{"compound": "gaseous TaO(NH2)3", "system": "name: triamidooxotantalum", "method": "binary-encounter-Bethe (BEB) theory on Hartree-Fock orbitals with an ωB97M-V threshold", "remark": "not checked against measurements; Hartree-Fock's electronic state may differ from DFT's", "maximum of the total ionization cross section σ_ion(E) for electron collisions [Å²]": 13.0, "peak position of the electron-impact ionization cross section [eV]": 82}
{"compound": "gas-phase reaction ReO3Me + NH3 → ReO3(NH2) + CH4", "method": "r2SCAN-D4//PBE0-D3(BJ)", "remark": "not checked against measurements", "reaction enthalpy at 298 K [kJ mol⁻¹]": -48.4}
{"compound": "P21/c-phase Hf₀.₇₅Zr₀.₂₅O₂ with an uncompensated oxygen-vacancy concentration of 4.69% of oxygen sites", "system": "fully relaxed, single Hf₂₄Zr₈O₆₁ SQS", "method": "HSE06 on r2SCAN+rVV10 geometries", "remark": "not checked against measurements", "energy referenced to the polar Pca21 structure [meV per formula unit]": -54.7}
{"compound": "gaseous GaH2(SMe)", "system": "name: dihydrido(methanethiolato)gallium", "method": "ωB97M-V without VV10//ωB97X-D3(BJ)", "remark": "not checked against measurements", "electronic contribution to the mean static polarizability [Å^3]": 9.92}
{"compound": "SiF₃CH₃ on CsCl-structured RuSi(110), mixed Ru/Si termination", "method": "rev-vdW-DF2", "remark": "this method missed its lab check on binding energies", "Gibbs adsorption energy within the harmonic approximation at 200 °C and 10 Pa [eV]": 0.85, "Gibbs adsorption energy within the harmonic approximation at 300 °C and 10 Pa [eV]": 1.07, "Gibbs adsorption energy within the harmonic approximation at 400 °C and 10 Pa [eV]": 1.29}
{"compound": "β-Ga₂O₃ (010), clean surface", "system": "reaction Ga* + 3 HCl(g) + pyridine(g) → Ga vacancy holding 3 H + GaCl3(py)(g) (py = pyridine) at a top Ga atom (originally bonded to 3 O), simulation cell with a 1.37 nm² cross-section parallel to the surface", "method": "RPBE//r2SCAN+rVV10", "remark": "not checked against measurements; the surface is metastable, as it has a lower form", "energy of the overall reaction per atom removed [eV]": -4.98}
{"compound": "Ag_6 on bare Si(100)-p(2×2) with tilted (buckled) dimers", "system": "lowest-energy isomer identified, without surface reaction", "method": "rev-vdW-DF2", "remark": "the same calculation in r2SCAN+rVV10 missed its lab check", "energy per metal atom referenced to the bulk phase of the metal [eV]": 0.14, "mean adsorption energy per atom relative to free atoms (positive = exothermic) [eV]": 2.62, "splitting energy into 4-atom + 2-atom adsorbed clusters [eV]": 0.42, "splitting energy into 3-atom + 3-atom adsorbed clusters [eV]": 0.90}
{"compound": "the gas-phase reaction SiBr2(CH3)2 → SiBr(CH2)(CH3) + HBr", "method": "CCSD(T)//PBE0-D3(BJ)", "remark": "the same calculation in ωB97M-V missed its lab check on main-group barriers; the saddle lies below the separated products", "activation enthalpy at 298 K (one step) [kJ mol⁻¹]": 315.6}
{"compound": "full-Heusler AlScAu₂", "system": "relaxed using the r2SCAN functional", "method": "PBEsol + Boltzmann transport with a constant mean free path", "remark": "the same calculation in r2SCAN missed its lab check", "apparent carrier conc. n_Hall at 295 K (from magnitude of avg. RH) [×10²² cm⁻³]": 4.81, "Hall mobility per nanometre of carrier mean free path (T = 295 K) [cm²/(V s)]": 1.27}
{"compound": "a single Cu adatom on one layer of pseudomorphic Ta on Mo(110)", "method": "r2SCAN+rVV10", "remark": "the added element's arrangement is assumed", "adatom–Ta bond length (shortest) at the lowest-barrier diffusion transition state [Å]": 2.52, "vertical distance above the clean surface's outermost atom at the saddle of the minimum-barrier hop [Å]": 2.07, "Bader partial charge at the lowest-barrier hop's transition state [e]": -0.36, "size of the adatom's Hirshfeld spin moment at the activated state of the easiest hop [Bohr magnetons]": 0.00}
{"compound": "gaseous CrS3⁻", "system": "doublet, anion of: chromium trisulfide", "method": "ωB97X-D3(BJ)", "q_Hirshfeld(Cr) [e]": 0.27, "Hirshfeld atomic charge of each S [e]": -0.42, "Hirshfeld spin population on the Cr atom": 2.08, "Hirshfeld spin population per S atom": -0.36}
{"compound": "clean m-ZrO₂(1̄11)", "system": "N atom (bonded to 2 C and Hf) of intact adsorbed HfCp(NMe2)3, areal coverage of 0.75 per square nanometer", "method": "r2SCAN+rVV10", "N-C bond length (min) [Å]": 1.45, "longest N–C bond [Å]": 1.46, "d_N-Hf [Å]": 2.12, "height along the surface normal, measured from the adsorbate-free slab's topmost heavy atom [Å]": 2.3}
{"compound": "MeCHO adsorbed on 4H-SiC(0001), with one OH on each top Si atom", "system": "coverage 1.02 per nm², intact", "method": "r2SCAN+rVV10", "remark": "an idealized termination", "q_ads (Bader, net) [e]": 0.02, "VL shift upon adsorption [eV]": -0.41}
{"compound": "wurtzite gallium(III) nitride", "space_group": "P6₃mc", "system": "complex formed by a Ga-site vacancy and F in an interstitial position, charge -2, Cs symmetry, local vibrational mode: the only one, mainly a stretch of N-F", "method": "DFT-r2SCAN", "harmonic wavenumber [1/cm]": 871, "mode wavenumber in the harmonic approximation (one N 1.46 Å from the defect's F labelled as ¹⁵N rather than ¹⁴N) [1/cm]": 856}
{"compound": "an isolated pair of neutral Cu and Pb atoms", "system": "lowest electronic state found, classical scattering by the repulsive part of the potential, by centre-of-mass energy", "method": "scalar-relativistic ωB97M-V", "remark": "not checked against measurements", "diffusion cross-section Q⁽¹⁾ at E = 100 eV [Å²]": 4.74, "diffusion cross-section Q⁽¹⁾ at E = 300 eV [Å²]": 3.08, "diffusion cross-section Q⁽¹⁾ at E = 1000 eV [Å²]": 1.73, "diffusion cross-section Q⁽¹⁾ at E = 3000 eV [Å²]": 0.959}
{"compound": "baddeleyite-type hafnia", "system": "H in an interstitial position, M_tot = 0 μ_B at q = +1, M_tot = 1 μ_B at q = 0, metastable state at q = 0", "method": "DFT-r2SCAN", "remark": "one charge is never the lowest (negative U); one charge would lose its carrier to a band; from an extrapolated curve; such barriers missed their lab check, and real ones can be far lower", "classical barrier to electron trapping by the defect in charge state +1, from configuration-coordinate curves [eV]": 0.16, "electron capture barrier from Marcus theory (initial charge state +1) [eV]": 0.18}
{"compound": "gas-phase silylation reaction RhCl(PF₃)₂ + SiH₂Cl₂ → Rh(SiHCl₂)(PF₃)₂ + HCl", "method": "ωB97X-D3(BJ)", "ΔSTS (298 K, 1 bar, singlet, step 2 of 2, vs. separated reactants) [J/(mol K)]": -172.7, "vibrational zero-point term in H(TS) − H(separated reactants) for elementary step 2 of 2 along the singlet route [kJ mol⁻¹]": -5.1}
{"compound": "a-In–Ga–Zn–O with cation ratio In:Ga:Zn = 1:3:6", "system": "Zn atom (bonded to 5 O; to 4 O without the defect; 2.51 Å from the defect) at interstitial H (charge +1; as a hydroxyl; nearest metals Zn at 2.4 Å, Zn at 2.5 Å, Zn at 2.6 Å, Zn at 2.8 Å and Zn at 2.9 Å)", "method": "DFT-r2SCAN", "remark": "such values missed their lab check; a learned potential made the glass; includes a lasting rearrangement of the glass", "⁶⁷Zn quadrupolar coupling constant C_Q [MHz]": 21.2, "η (EFG)": 0.65}
{"compound": "clean TiN(100) slab", "system": "O atom (bonded to 2 H, and to Ti of the surface) of intact adsorbed H2O, areal coverage of 0.86 per square nanometer", "method": "r2SCAN ΔSCF on r2SCAN+rVV10 geometries", "remark": "its lab check passed, but had no case like this", "O 1s BE (vs. EF, one-point calibration to experiment) [eV]": 534.26}
{"compound": "gaseous SiH(OMe)", "system": "name: hydrido(methoxo)silicon", "method": "PBE0-D3(BJ)//ωB97X-D3(BJ)", "remark": "not checked against measurements", "vertical IP [eV]": 8.85, "IP_ad [eV]": 8.29, "vertical electron affinity EA_v [eV]": 0.32, "electron affinity E(optimized neutral) − E(optimized anion) [eV]": 0.51, "VDE (anion) [eV]": 0.65}
{"compound": "amorphous In-Zn oxide (In:Zn = 1:5)", "system": "O atom (bonded to 2 In and 2 Zn; 3.83 Å from the defect) at an O vacancy holding two H (charge +2; as one H on metal and a hydroxyl; the missing O was bonded to 3 In; nearest metals In at 2.1 Å, In at 2.2 Å, In at 2.9 Å, Zn at 3.5 Å and In at 3.6 Å)", "method": "LAK on r2SCAN geometries", "remark": "such values missed their lab check; a learned potential made the glass; the sign means little, as η is near 1", "¹⁷O quadrupolar coupling constant C_Q [MHz]": -3.03}
{"compound": "a shorted capacitor of wurtzite Al0.67Sc0.33N (0001) between Al(111) electrodes", "system": "8 cation planes thick, ordered alloy with zigzag chains of the rarer cation, fcc Al strained to fit the film, abrupt single-domain model, with 1/3 O added for each outermost cation at its top interface, polarized toward the top interface", "method": "TASK on r2SCAN+rVV10 geometries", "remark": "not checked against measurements; an electrode reconstructed; an electrode reconstructed in the reference capacitor", "ΔΦBn (top interface, vs. stoichiometric interface) [eV]": -0.42}
{"compound": "bare Cu(111) surface", "system": "reaction Ru(tmm)(CO)3 → Ru(tmm)(CO)2* + CO* (Ru(tmm)(CO)3 = tricarbonyl(trimethylenemethane)ruthenium) at a full inhibitor layer of pivalic acid (bound by tBuCOOH → C5H9O2* + ½ H2; 3.4 per nm²), 10 Pa gas pressure, 1.48 nm² cell", "method": "transition-state theory on optB88-vdW//r2SCAN+rVV10", "remark": "not checked against measurements; an unconfirmed saddle; the inhibitors move aside, over an unknown barrier; with estimated vibrations", "Arrhenius activation energy of the reaction from the adsorbed state at 250 °C [eV]": 2.79, "log10 of the surface reaction rate constant relative to the adsorbed state, k in s⁻¹, T = 250 °C": -13.8, "base-10 logarithm of the reverse rate coefficient in s⁻¹ at 250 °C": 1.9, "log10 of the forward rate per site in s⁻¹ at 250 °C, ignoring the reverse reaction": -22.5}
{"compound": "CdCu₂Zr", "space_group": "Fm3̄m", "system": "relaxed using the r2SCAN functional", "method": "DFT-r2SCAN", "vF (Fermi-surface average) [×10⁵ m/s]": 6.05}